TiNi4As2 (space group P42/mnm, no. 136) by LAK (remark: doubtful: it includes the strain energy of another functional's geometry) => ΔHf -0.3 eV/atom
ordered CdS0.875Se0.125 (space group Cmmm, no. 65) by PBE0 => calculated widest DOS gap near the Fermi level EF 1.565 eV, calculated HOMO-LUMO gap 1.565 eV
perovskite barium metastannate, barium-site strontium (Sr_Ba), 1/8 substitution by AM05 (remark: doubtful: it includes the strain energy of another functional's geometry) => substitution energy 0.2 eV
PtNiGe2 (space group Pmn21, no. 31) by PBEsol => volume 15 Å3/atom
Sn2SSe3 (space group Pm), sheet, 2 layers by r²SCAN+rVV10 (remark: doubtful) => ionization potential (IP) 6.4 eV
LuTe (space group P63/mmc), (11-20) surface, 10.0 Å film by PBEsol => mean nearest-neighbour (NN) spacing 2.914 angstrom, slab thickness d between the centres of the outermost atoms 8.369 angstrom, min. internuclear distance 2.847 angstrom
M'-type yttrium orthotantalate, neutral yttrium monovacancy (V_Y), 24-atom supercell, elemental reference states by MACE-MPA-0 (machine-learned potential) => E_form 12.6 eV
Li (elemental lithium) (space group Im-3m, no. 229), neutral interstitial carbon atom (C_i), 54-atom supercell, elemental reference states by PBE => E_form 1.6 eV